Formula & Case & Method & ⟨d(C–Ru)⟩ for bonds to the surface [Å] & Mean Bader (QTAIM) charge of a molecule's largest adsorbed fragment [e] & Shift in the slab cell's dipole moment on inhibitor coverage, relative to the uninhibited surface (positive end towards vacuum counted as positive) [e Å] \\
\hline
Ru (0001), bare & full inhibitor layer of 1-hexyne (bound by BuCCH → C6H9* + ½ H2), 1.57 nm² cell, 6.3 molecules per nm² & r²SCAN+rVV10 & 2.12 & -0.64 & 1.56 \\